Computed values

- Au at the symmetric Σ17 [001] tilt grain boundary with (530) boundary plane in bcc Mo, solute at the Mo site with the most free volume, 1 atom per 0.87 nm²: r²SCAN (remark: this method missed its lab check) segregation energy from a substitutional site in bulk Mo (negative if bound) -0.97 eV